amorphous Ga-Zn oxide (Ga:Zn = 1:2), Zn atom (neighbours O at 1.89, 1.92, 1.98 and 2.06 Å; nearest metal Zn at 3.00 Å; 2.43 Å from the defect) at interstitial H (charge +1; as a hydroxyl; nearest metals Ga at 2.3 Å, Zn at 2.4 Å, Ga at 2.4 Å, Ga at 2.6 Å and Zn at 2.7 Å) by LAK on r2SCAN geometries (remark: such values missed their lab check; a learned potential made the glass) → ⁶⁷Zn quadrupolar coupling constant C_Q 21.6 MHz, EFG asymmetry parameter η 0.78